Computed values

Task: estimate the r²SCAN result for Pt5Rh in P4/mmm, #123.
Answer: distance between the nearest rhodium and platinum atoms 2.73 Å and shortest Pt–Pt bond length 2.76 Å